r2SCAN meta-GGA run on substitutional Ti on W sites at the (114)[1-10] symmetric tilt grain boundary of C11b-WSi2, on a W site at a distance of 0.6 Å from the grain boundary plane, 1 solute atom per 0.82 nm² of boundary (remark: not checked against measurements) finished: segregation energy relative to a substitutional site in bulk WSi2 (negative = favorable segregation) = -0.77 eV